Computed values

With r2SCAN, we obtain for tetragonal InSn [I4₁md, no. 109] a volume of 27.5 Å³/atom. Calculations on monoclinic Cu₂MgGeO₄ [C2/m, no. 12] with r2SCAN yield a volume of 10.9 Å³/atom. Calculations on tetragonal CuAlSi₂P₄ [I4̄2m, no. 121] with HSE06 yield a volume of 18.5 Å³/atom. Calculations on cubic GeIrTe [P2₁3, no. 198] with r²SCAN+rVV10 yield a volume of 20.0 Å³/atom.